Sr2AlSbO6 (Fm-3m)
functional: PBE
remark: without LO-TO splitting
highest phonon wavenumber at q = 0 (without LO–TO splitting): 780 1/cm

CuP$_{2}$SbSe$_{6}$ (P$\bar{3}$1c), under biaxial strain of +1.6% in the (11$\bar{2}$0) plane
functional: PBE+D3(BJ)
remark: doubtful
hole effective mass (harmonic mean over directions): 0.417 m_e

Sn$_{8}$AuCo (C222)
functional: PBE
incompressibility: 55 GPa

Si$_{4}$GeSn$_{3}$ (Cm)
functional: GFN1-xTB (tight binding)
atomic volume: 25.4 Å^3/atom

Sb$_{2}$Se$_{2}$Te (R3m), under biaxial strain of +3% in the (0001) plane
functional: PBE+D3(BJ)
lowest q = 0 optical phonon frequency ν$_{opt}$ (minus sign if imaginary): 49.36 1/cm

Sn$_{4}$C$_{3}$Ge (Amm2)
functional: r2SCAN
calculated density: 6.370 g cm⁻³
⟨d$_{NN}$⟩: 2.261 Å
cell length a: 3.739 Å
lattice parameter b: 7.586 Å
cell length c: 10.73 Å
avg. 1NN shell distance (Sn site): 2.262 Å

Mo$_{2}$S$_{3}$Se (P3m1), -2% uniaxial strain parallel to [0001]
functional: GLLB-SC
hole effective mass (harmonic mean over directions): 0.714 m_e

bcc In
functional: r2SCAN
density of electronic states g(E) within roughly 0.2 eV on either side of the Fermi level: 0.443 states/eV per atom
average Fermi velocity: 15.95 10⁵ m/s
C$_{11}$: 36.92 GPa
C$_{12}$: 42.83 GPa
C$_{44}$: 7.29 GPa